Computed values

- RhSi in Pnma, orthorhombic, vacancy-mediated migration of Li, replacing silicon, paired with a silicon vacancy, b the shortest and c the longest axis: RPBE on r2SCAN geometries (remark: not checked against measurements; activation energies built on it missed their lab check) diffusion barrier along [010] 0.66 eV, upper bound on the migration barrier for three-dimensional diffusion 1.54 eV, maximum saddle-point energy of the dopant-moving jumps, with the lowest dopant–vacancy pair as zero 0.28 eV
- ZrSi2 in Cmcm, orthorhombic, Be hopping between interstitial positions, lattice parameters ordered b > a > c: optB86b-vdW on r2SCAN geometries (remark: not checked against measurements) activation energy for migration within the (010) plane 2.23 eV, upper bound on the migration barrier for three-dimensional diffusion 3.33 eV, dissolution energy of Be at the rate-limiting saddle point (reference: bulk beryllium) 3.15 eV
- diffusion of the pair of substitutional Cu and a vacancy on Ni sites along the Σ5 (310)[001] symmetric tilt grain boundary in CsCl-type NiAl: DFT-PBEsol (remark: not checked against measurements; a lower path may exist) diffusion barrier along [001] 1.36 eV, diffusion barrier along [1-30] 3.05 eV, lowest activation energy for migration along the boundary minus that in the bulk -1.31 eV, migration barrier in the easiest direction minus the bulk's, plus the segregation energy -1.79 eV
- Cu in Fm-3m, cubic, vacancy-mediated migration of Y, Cu-site substitutional–vacancy pair, vacancy also on the Cu site: optB86b-vdW on r2SCAN geometries (remark: not checked against measurements) E_m (3D) 0.77 eV, impurity–vacancy binding energy (positive if attractive) 0.65 eV
- V2N in P-31m, trigonal, Os hopping between interstitial positions: optB86b-vdW on r2SCAN geometries (remark: not checked against measurements) activation energy for migration within the (001) plane 2.12 eV, E_m (3D) 2.92 eV, dissolution energy of Os at the rate-limiting saddle point (reference: bulk osmium) 7.43 eV
- RhAl in Pm-3m, cubic, vacancy-mediated migration of Na, Rh-site substitutional–vacancy pair, vacancy also on the Rh site: optB86b-vdW on r2SCAN geometries (remark: not checked against measurements; an upper bound; activation energies built on it missed their lab check) E_m (3D) 3.33 eV, maximum saddle-point energy of the dopant-moving jumps, with the lowest dopant–vacancy pair as zero 1.58 eV
- Zr in P63/mmc, hexagonal, vacancy-mediated migration of Mn, Zr-site substitutional–vacancy pair, vacancy also on the Zr site: optB86b-vdW on r2SCAN geometries (remark: not checked against measurements) activation energy for migration within the (001) plane 0.87 eV, upper bound on the migration barrier for three-dimensional diffusion 0.91 eV, maximum saddle-point energy of the dopant-moving jumps, with the lowest dopant–vacancy pair as zero 0.87 eV, impurity–vacancy binding energy (positive if attractive) -0.01 eV
- Si2N2O in Cmc21, orthorhombic, Fe hopping between interstitial positions, path: the lowest for long-range travel along one line, charge +2: hybrid DFT (HSE06) (remark: not checked against measurements) migration barrier E_m 0.59 eV, migration volume (positive if pressure raises the barrier) 9.6 Å^3
- OsAl in Pm-3m, Cu migration by the vacancy mechanism, on Os's site, paired with a vacancy of Os: PBEsol on r2SCAN geometries (remark: not checked against measurements; an upper bound; activation energies built on it missed their lab check) E_m (3D) 3.15 eV, maximum saddle-point energy of the dopant-moving jumps, with the lowest dopant–vacancy pair as zero 2.06 eV
- Re in P63/mmc, hexagonal, vacancy-mediated migration of Nb, Re-site substitutional–vacancy pair, vacancy also on the Re site: PBEsol on r2SCAN geometries (remark: not checked against measurements) activation energy for migration within the (001) plane 1.76 eV, upper bound on the migration barrier for three-dimensional diffusion 1.93 eV, maximum saddle-point energy of the dopant-moving jumps, with the lowest dopant–vacancy pair as zero 0.35 eV, impurity–vacancy binding energy (positive if attractive) 0.34 eV
- TiAlN2 in I41/amd, Mg migration by the interstitial mechanism, an ordered alloy: PBEsol on r2SCAN geometries (remark: not checked against measurements; a lower, disordered structure isn't counted) diffusion barrier along [001] 1.38 eV, E_m (3D) 1.38 eV, dissolution energy of Mg at the rate-limiting saddle point (reference: bulk magnesium) 9.84 eV, E_int − E_min, with E_int for the true interstitial and E_min for the lowest-energy form, on a host site 1.08 eV, activation energy for migration as a true interstitial, with no stop on a host atom's site 0.30 eV
- MoP in P-6m2, hexagonal, Pt hopping between interstitial positions: DFT (r2SCAN) (remark: not checked against measurements) activation energy for migration within the (001) plane 1.97 eV, E_m (3D) 2.01 eV, dissolution energy of Pt at the rate-limiting saddle point (reference: bulk platinum) 7.49 eV
- IrO2 in P42/mnm, tetragonal, Ge hopping between interstitial positions: optB86b-vdW on r2SCAN geometries (remark: not checked against measurements) diffusion barrier along [001] 1.16 eV, upper bound on the migration barrier for three-dimensional diffusion 1.88 eV, dissolution energy of Ge at the rate-limiting saddle point (reference: bulk germanium) 4.48 eV
- ZrSiO4 in I41/amd, N migration by the interstitial mechanism, path: the lowest for long-range travel, charge -3: DFT-PBEsol (remark: not checked against measurements) migration barrier E_m 1.42 eV
- CaF2 in Fm-3m, cubic, He hopping between interstitial positions, path: the lowest for long-range travel, charge 0: hybrid DFT (HSE06) (remark: not checked against measurements) migration barrier E_m 1.47 eV, migration volume (positive if pressure raises the barrier) 7.4 Å^3, minimum ∂E_m/∂ε_biax over orientations, (001) plane, tensile strain positive -60 meV/%, strain derivative of the migration barrier for biaxial strain in the (001) plane (tensile positive), maximum over orientations -55 meV/%, smallest signed change in migration barrier per unit tensile strain over all orientations, uniaxial stress along [110] -29 meV/%, maximum strain derivative of the migration barrier over orientations, uniaxial stress along [110] (tensile strain positive) 0 meV/%
- Nb4N3 in I4/mmm, tetragonal, vacancy-mediated migration of Y, Nb-site substitutional–vacancy pair, vacancy also on the Nb site: optB86b-vdW on r2SCAN geometries (remark: not checked against measurements; activation energies built on it missed their lab check) activation energy for migration within the (001) plane 3.87 eV, upper bound on the migration barrier for three-dimensional diffusion 4.59 eV, maximum saddle-point energy of the dopant-moving jumps, with the lowest dopant–vacancy pair as zero 3.87 eV